Compound  Symmetry  System  Method  Remark  Result
Sn2GeSiO8  Cmmm  +2.4% uniaxial strain along [001]  DFT (PBEsol)  -  energy relative to the unstrained structure 6.087 meV/atom; stress along the uniaxial loading direction (positive for tension) 7.792 GPa
In5PAs2Sb2  Cm  biaxial ε∥ = -2.4%, (010) plane  DFT (PBEsol)  -  energy relative to the unstrained structure 10.68 meV/atom; average in-plane stress (tensile positive) -2.382 GPa
Cd6S5Se  Cm  biaxially strained by +3% in the (001) plane, cell otherwise fixed  MACE-MPA-0 (machine-learned potential)  -  energy relative to the unstrained structure 15.05 meV/atom; average in-plane stress (tensile positive) 2.795 GPa
ZrHfO4  Pc  biaxially strained by -1.5% in the (001) plane, cell otherwise fixed  PET-MAD-S 1.6 (machine-learned potential)  -  energy relative to the unstrained structure 8.888 meV/atom; average in-plane stress (tensile positive) -8.777 GPa
C54-TiSi2  -  uniaxial strain ε = -2.4% along [010]  PET-MAD-S 1.6 (machine-learned potential)  -  energy relative to the unstrained structure 7.017 meV/atom; stress along the uniaxial loading direction (positive for tension) -6.984 GPa
spinel Ga2ZnO4  Fd-3m  +3% uniaxial deformation along [111], cell otherwise fixed  DFT (PBEsol)  -  energy relative to the unstrained structure 8.368 meV/atom; stress along the uniaxial loading direction (positive for tension) 9.637 GPa
HgK2O2  I4/mmm  uniaxial strain ε = -1% along [110]  DFT (PBEsol)  -  energy relative to the unstrained structure 0.425 meV/atom; stress along the uniaxial loading direction (positive for tension) -0.490 GPa
HfPbS3  Pnma  -1.5% uniaxial deformation along [010], cell otherwise fixed  SevenNet-l3i5 (machine-learned potential)  -  energy relative to the unstrained structure 1.471 meV/atom; stress along the uniaxial loading direction (positive for tension) -1.285 GPa
Zr2HfCN2  Imm2  applied [010]–[100] shear of +5.4%  SevenNet-0 (machine-learned potential)  -  energy relative to the unstrained structure 10.91 meV/atom; shear stress 5.253 GPa
orthorhombic perovskite NbKO3  -  applied [001]–[010] shear of +1.5%  PET-MAD-S 1.6 (machine-learned potential)  -  energy relative to the unstrained structure 0.287 meV/atom; shear stress 0.399 GPa
VTiO4  I-4m2  biaxially strained by +3.6% in the (001) plane, cell otherwise fixed  PET-OMat-S (machine-learned potential)  -  energy relative to the unstrained structure 35.75 meV/atom; average in-plane stress (tensile positive) 12.40 GPa
NbTaZrN3  Imm2  biaxial ε∥ = +2.4%, (001) plane  r2SCAN meta-GGA  doubtful  energy relative to the unstrained structure 19.02 meV/atom
SnPbLi2  P4/mmm  uniaxial strain ε = +1.5% along [110]  MACE-MPA-0 (machine-learned potential)  -  energy relative to the unstrained structure 0.351 meV/atom; stress along the uniaxial loading direction (positive for tension) 0.328 GPa
Ga2SeS  -  2D slab, +4.5% in-plane biaxial strain  DFT (PBE)  -  energy relative to the unstrained structure 30.60 meV/atom; mean in-plane 2D stress (positive = tensile) 3.337 N/m
Al3P2As  P3m1  uniaxial strain ε = +1% along [0001]  PBE+D3(BJ)  -  energy relative to the unstrained structure 0.956 meV/atom; stress along the uniaxial loading direction (positive for tension) 1.455 GPa
alpha-TiO  -  biaxial ε∥ = -2%, (001) plane  PET-MAD-S 1.6 (machine-learned potential)  -  energy relative to the unstrained structure 11.55 meV/atom; average in-plane stress (tensile positive) -8.948 GPa
Al2AsSb  P3m1  -1% uniaxial strain along [0001]  DFT (PBE)  -  energy relative to the unstrained structure 0.913 meV/atom; stress along the uniaxial loading direction (positive for tension) -1.102 GPa
PbMg4SiO8  F-43m  biaxial ε∥ = +1%, (111) plane  DFT (PBEsol)  -  energy relative to the unstrained structure 1.669 meV/atom; average in-plane stress (tensile positive) 2.728 GPa
AlInSb2  P-4m2  biaxial ε∥ = -1.5%, (001) plane  DFT-LDA  -  energy relative to the unstrained structure 3.267 meV/atom; average in-plane stress (tensile positive) -1.133 GPa
Sr2CdFeO4  I4/mmm  -2.4% biaxial strain in the (100) plane, other dimensions held  PET-OMat-S (machine-learned potential)  -  energy relative to the unstrained structure 11.76 meV/atom; average in-plane stress (tensile positive) -5.447 GPa
Na5H7Se4O18  P-1  biaxial ε∥ = -1.2%, (010) plane  r2SCAN meta-GGA  -  energy relative to the unstrained structure 1.076 meV/atom; average in-plane stress (tensile positive) -0.906 GPa
GeSi5  I-4m2  biaxial ε∥ = -1%, (110) plane  DFT (PBE)  -  energy relative to the unstrained structure 2.173 meV/atom; average in-plane stress (tensile positive) -1.651 GPa
Al4Y4Ge3Si  Amm2  biaxial ε∥ = +1%, (001) plane  PET-MAD-S 1.6 (machine-learned potential)  -  energy relative to the unstrained structure 2.107 meV/atom; average in-plane stress (tensile positive) 1.669 GPa
Ti2ZrPb3O9  P4mm  biaxial ε∥ = -0.75%, (001) plane  SevenNet-l3i5 (machine-learned potential)  -  energy relative to the unstrained structure 0.552 meV/atom; average in-plane stress (tensile positive) -0.842 GPa
B3N2P  Imm2  -1.6% uniaxial strain along [100]  DFT-LDA  -  energy relative to the unstrained structure 3.678 meV/atom; stress along the uniaxial loading direction (positive for tension) -9.790 GPa
ScTaO4  Cmc21  +3% biaxial strain in the (001) plane, other dimensions held  SevenNet-l3i5 (machine-learned potential)  -  energy relative to the unstrained structure 23.42 meV/atom; average in-plane stress (tensile positive) 9.020 GPa
NiCo2RuSi8  R3m  biaxial ε∥ = +1.5%, (0001) plane  DFT (PBE)  doubtful  energy relative to the unstrained structure 5.335 meV/atom
Hg4SSe3  P3m1  biaxial ε∥ = +1.2%, (0001) plane  AM05  -  energy relative to the unstrained structure 2.943 meV/atom; average in-plane stress (tensile positive) 1.264 GPa
ZnSiO3  R32  +1.2% uniaxial strain along [0001]  rigid-ion Morse (force field)  -  energy relative to the unstrained structure 1.726 meV/atom; stress along the uniaxial loading direction (positive for tension) 5.105 GPa
β-B2HfO5  -  applied [001]–[010] shear of +2.25%  DFT (PBE)  -  energy relative to the unstrained structure 2.014 meV/atom; shear stress 3.309 GPa
Sn2Ge3SiN8  C2  +3.6% biaxial strain in the (001) plane  DFT (PBE)  -  energy relative to the unstrained structure 31.27 meV/atom; average in-plane stress (tensile positive) 10.86 GPa
W2SSe3  C2/m  biaxial ε∥ = +1%, (100) plane  r2SCAN+D3(BJ)  -  energy relative to the unstrained structure 3.000 meV/atom; average in-plane stress (tensile positive) 2.466 GPa